Computed values

At the MACE-MPA-0+D3(BJ) (machine-learned potential) level, a neutral zirconium vacancy defect (6-fold site) in Zr3Ge3N8 (R-3m) (28-atom cell, from the pure elements) shows a formation energy E_f of 7.65 eV. According to LDA, a neutral scandium vacancy defect (site 1 of 2) in ordered ScIn0.5Al0.5O3 (R3) (40-atom cell, from the pure elements) (remark: doubtful: it includes the strain energy of another functional's geometry) has a formation energy E_f of 13.85 eV. According to optB86b-vdW, a neutral Hg vacancy (site 1 of 3) in CdHg3Zn2Te6 (P3m1) (36-atom cell, from the pure elements) (remark: doubtful: it includes the strain energy of another functional's geometry) has a formation energy E_f of 0.85 eV. At the PBEsol level, a neutral lithium self-interstitial in Li6AgZn (R-3m) (32-atom cell, from the pure elements) shows a formation energy E_f of 0.85 eV. According to r2SCAN, neutral antisite lutetium on the aluminum sublattice (12-fold site) in LuThAl6 (P-6m2) (24-atom cell, from the pure elements) has a formation energy E_f of 1.12 eV. According to r2SCAN, a neutral Al-on-Ru antisite in RuAl2 (I4/mmm) (27-atom cell, Ru-rich) has a formation energy E_f of 4.09 eV. At the r2SCAN level, neutral antisite platinum on the palladium sublattice in PtPdGe2 (P21) (32-atom cell, from the pure elements) (remark: doubtful: it includes the strain energy of another functional's geometry) shows a formation energy E_f of 0.00 eV. At the MS2 level, a neutral Ge vacancy (site 2 of 2) in 4H-Ge (P63/mmc) (32-atom cell, from the pure elements) (remark: doubtful: it includes the strain energy of another functional's geometry) shows a formation energy E_f of 2.78 eV. At the PET-OMAD-S+D3(BJ) (machine-learned potential) level, a neutral Te interstitial in rhombohedral Sb2Te3 (R-3m) (35-atom cell, Sb-rich) shows a formation energy E_f of 2.59 eV. According to vdW-DF-cx, a neutral molybdenum vacancy defect (site 1 of 2) in ordered W0.25Mo0.75Te2 (Imm2) (24-atom cell, from the pure elements) (remark: doubtful: it includes the strain energy of another functional's geometry) has a formation energy E_f of 2.82 eV. At the WC level, a neutral silicon vacancy defect (next to 6 Hf and 2 Si) in ZrSi2-type hafnium disilicide (30-atom cell, Si-rich) (remark: doubtful: it includes the strain energy of another functional's geometry) shows a formation energy E_f of 1.09 eV. At the PET-OMAD-S (machine-learned potential) level, a neutral hafnium vacancy defect in HfTaSi2 (R-3m) (28-atom cell, from the pure elements) shows a formation energy E_f of 2.06 eV. According to MACE-MPA-0 (machine-learned potential), a neutral O interstitial in CdIn2Se4 (P-42m) (28-atom cell, from the pure elements) has a formation energy E_f of -0.47 eV. According to PBEsol, neutral antisite phosphorus on the arsenic sublattice (site 4 of 4) in ordered GaP0.2As0.8 (Cm) (30-atom cell, from the pure elements) has a formation energy E_f of -0.16 eV. According to PBE, a neutral P vacancy (next to 4 In) in In4GaP2Sb3 (Cm) (30-atom cell, from the pure elements) (remark: doubtful) has a formation energy E_f of 2.09 eV. According to PET-OMAD-S (machine-learned potential), a neutral tin vacancy defect in SnPb3Se4 (Pm-3m) (32-atom cell, from the pure elements) has a formation energy E_f of 1.21 eV. According to PET-MAD-S 1.6 (machine-learned potential), a neutral nitrogen vacancy defect (next to 4 Hf and 2 Ti) in HfTiN (Cmmm) (24-atom cell, from the pure elements) has a formation energy E_f of 4.30 eV. At the PBE level, a neutral Br vacancy in rock-salt RbBr (Fm-3m) (32-atom cell, Br-rich) (remark: doubtful) shows a formation energy E_f of 4.06 eV. At the PBE level, a neutral Al vacancy in LiAg2Al (Fm-3m) (32-atom cell, from the pure elements) shows a formation energy E_f of 1.30 eV. According to PET-MAD-S 1.6 (machine-learned potential), a neutral titanium vacancy defect in HfTiVN3 (P3m1) (24-atom cell, from the pure elements) has a formation energy E_f of 2.91 eV. According to SevenNet-0 (machine-learned potential), a neutral selenium vacancy defect in ordered MoSe0.5Te1.5 (P3m1) (24-atom cell, from the pure elements) (remark: doubtful: it includes the strain energy of another functional's geometry) has a formation energy E_f of 2.82 eV. According to MEAM (force field), a neutral zirconium self-interstitial in alpha-zirconium (36-atom cell, from the pure elements) has a formation energy E_f of 5.63 eV. According to PBE, neutral antisite phosphorus on the ruthenium sublattice in ZrRuP (zirconium ruthenium phosphide) (P31m) (27-atom cell, from the pure elements) (remark: doubtful: it includes the strain energy of another functional's geometry) has a formation energy E_f of 1.17 eV. According to PET-MAD-S 1.6 (machine-learned potential), a neutral strontium vacancy defect in SrI2 (strontium iodide) (Fm-3m) (24-atom cell, Sr-rich) has a formation energy E_f of 6.99 eV. At the PBE level, a neutral Al vacancy in GaAlNP (R3m) (28-atom cell, from the pure elements) shows a formation energy E_f of 3.17 eV. According to PET-MAD-S 1.6 (machine-learned potential), a neutral interstitial fluorine atom in GeSb2Se2Te2 (R3m) (28-atom cell, from the pure elements) (remark: doubtful: it includes the strain energy of another functional's geometry) has a formation energy E_f of -2.49 eV. According to PBEsol, a neutral gallium vacancy defect (site 1 of 5) in Ga5AlP6 (P3m1) (48-atom cell, from the pure elements) (remark: doubtful: it includes the strain energy of another functional's geometry) has a formation energy E_f of 4.22 eV. At the r2SCAN+D3(BJ) level, a neutral interstitial oxygen atom in ordered Y2Se0.5S0.5Te2 (Imm2) (30-atom cell, from the pure elements) (remark: doubtful: it includes the strain energy of another functional's geometry) shows a formation energy E_f of -3.91 eV. At the MACE-MPA-0 (machine-learned potential) level, a neutral selenium vacancy defect in alpha-germanium selenide (Pnma) (32-atom cell, Se-rich) (remark: doubtful: it includes the strain energy of another functional's geometry) shows a formation energy E_f of 2.03 eV. At the PBE level, a neutral nitrogen vacancy defect (next to 3 Hf and 3 Ti) in ordered Hf0.25Zr0.25Ti0.5N (R-3m) (32-atom cell, from the pure elements) shows a formation energy E_f of 2.88 eV. At the r2SCAN level, a neutral cadmium vacancy defect (site 1 of 2) in ordered CdTe0.75Se0.25 (R3m) (under -3% of biaxial strain in the (111) plane, 32-atom cell, from the pure elements) (remark: doubtful: it includes the strain energy of another functional's geometry) shows a formation energy E_f of 1.67 eV. According to PBE, a neutral Fe vacancy in CaFe2PAs (I4mm) (25-atom cell, from the pure elements) has a formation energy E_f of 0.82 eV.